DFT results

In6P4SbAs in C222; DFT-PBEsol; formation energy from the elements -0.16 eV/atom
Nb2PtPd3 in Pmm2; SCAN (remark: doubtful: it includes the strain energy of another functional's geometry); formation energy from the elements -0.58 eV/atom
In3Ga5P7Sb in Pm; PET-OMat-S (machine-learned potential); formation energy from the elements -0.25 eV/atom
PbSiGe2 in Amm2; WC; formation energy from the elements 0.21 eV/atom
TaSn2S2Se4 in P3m1; rev-vdW-DF2; formation energy from the elements -0.52 eV/atom
D022 NbAl3 in I4/mmm; WC (remark: doubtful: it includes the strain energy of another functional's geometry); formation energy from the elements -0.43 eV/atom
Ca2NiO3Br in P4/nmm; DFT (LDA) (remark: doubtful: it includes the strain energy of another functional's geometry); formation energy from the elements -2.29 eV/atom
PdAuAl2 in P-3m1; DFT-HSE06 (remark: doubtful: it includes the strain energy of another functional's geometry); formation energy from the elements -0.57 eV/atom